r2SCAN meta-GGA gives a platinum-on-gold substitution (site 3 of 3) in Ba₂AgAu₄Sb₃ (C222, no. 21) (1 out of 12) a substitution energy of -0.54 eV. r2SCAN meta-GGA predicts that Si substituting for Ge (next to 3 Ir) in Mg4IrRhGe2 (P-6m2) (1 in 8) has a substitution energy of -0.47 eV. GGA-PBEsol predicts that a tantalum-on-molybdenum substitution in V₂Mo₂Al₃ (R3̄m, no. 166) (1 out of 8) has a substitution energy of 0.41 eV. r2SCAN+D3(BJ)-ATM gives a tin-on-tantalum substitution in β-trilithium tantalate (C2/c, no. 15) (1 out of 4) a substitution energy of 7.54 eV. PET-OMat-S+D3(BJ) (machine-learned potential) predicts that a tellurium-on-sulfur substitution (site 4 of 6) in ZrSn₄S₆Se₄ (P3m1, no. 156) (1 out of 18) has a substitution energy of 0.80 eV. GGA-PBEsol gives V substituting for Co in C15 NbCo2 (Fd-3m) (1 in 16) a substitution energy of -0.29 eV. r2SCAN meta-GGA predicts that an iron-on-iridium substitution in Ba₂Ir₃O₉ (I23, no. 197) (1 out of 6) has a substitution energy of -1.40 eV. r2SCAN meta-GGA predicts that an iridium-on-iron substitution in CsCl-type iron monoaluminide (1 out of 16) (remark: doubtful) has a substitution energy of -3.49 eV. r2SCAN meta-GGA gives Ba substituting for Y in tetragonal YC2 (I4/mmm) (1 in 8) a substitution energy of 2.30 eV. PET-OMAD-S (machine-learned potential) gives a niobium-on-silver substitution (site 1 of 2) in silver tetrathiophosphate (Pmn2₁, no. 31) (1 out of 12) a substitution energy of 0.41 eV. GGA-PBEsol predicts that a silver-on-vanadium substitution in tetragonal scheelite bismuth orthovanadate (1 out of 4) has a substitution energy of 11.14 eV. optB88-vdW gives a scandium-on-germanium substitution in A15 triniobium germanide (1 out of 8) (remark: doubtful: it includes the strain energy of another functional's geometry) a substitution energy of 0.90 eV. HSE06 hybrid DFT gives a platinum-on-iridium substitution (site 1 of 2) in Ti₂MnIr₂NiAl₂ (P4̄m2, no. 115) (1 out of 8) a substitution energy of 0.02 eV. HSE06 hybrid DFT predicts that a tungsten-on-niobium substitution in Sc₂NbSi₂ (P4/mbm, no. 127) (1 out of 6) (remark: doubtful: it includes the strain energy of another functional's geometry) has a substitution energy of 0.58 eV. HSE06 hybrid DFT gives a lead-on-gallium substitution in CaZn₃Ga (I4mm, no. 107) (1 out of 5) a substitution energy of 0.36 eV. GGA-PBEsol predicts that a carbon-on-boron substitution (site 3 of 3) in gadolinium tetraboride (P4/mbm, no. 127) (1 out of 32) has a substitution energy of 1.19 eV. r2SCAN meta-GGA gives a phosphorus-on-arsenic substitution in Sc₈CAs₃S₃ (R3̄m, no. 166) (1 out of 6) a substitution energy of -0.38 eV. HSE06 hybrid DFT predicts that N substituting for S in AuGaS2 (R-3m) (1 in 14) (remark: doubtful: it includes the strain energy of another functional's geometry) has a substitution energy of 3.07 eV. DFT-LDA predicts that a bismuth-on-calcium substitution in CaCu₂O₃ (Pmmn, no. 59) (1 out of 8) (remark: doubtful: it includes the strain energy of another functional's geometry) has a substitution energy of 4.65 eV. GGA-PBEsol predicts that an aluminum-on-gallium substitution (site 1 of 2) in In₂GaAs₃ (R3, no. 146) (1 out of 4) has a substitution energy of -0.27 eV. HSE06 hybrid DFT predicts that Fe substituting for Si in BaSi2 (P6/mmm) (1 in 24) (remark: doubtful) has a substitution energy of -0.43 eV. BLYP gives a tantalum-on-zirconium substitution (site 4 of 4) in Sr₄Zr₄O₁₁ (P1, no. 1) (1 out of 8) (remark: doubtful: it includes the strain energy of another functional's geometry) a substitution energy of 2.38 eV. r2SCAN+rVV10 gives a sulfur-on-oxygen substitution in modified-fluorite ruthenium oxide (1 out of 32) a substitution energy of 2.55 eV. rev-vdW-DF2 predicts that a tungsten-on-titanium substitution in titanium(II) sulfide (P6̄m2, no. 187) (1 out of 18) (remark: doubtful: it includes the strain energy of another functional's geometry) has a substitution energy of 2.87 eV.